r2SCAN gives Sr2HfSnO6 (P4/m) an effective mass of electrons of 0.47 m_e.

PBEsol predicts that AgAl4 (P-6m2) (+2% biaxial strain in the (11-20) plane, other dimensions held) has a mean nearest-neighbor separation of 2.846 Å, a shortest Ag–X distance (X in the first shell) of 2.802 Å and a longest Ag bond length in the first coordination shell of 2.929 Å.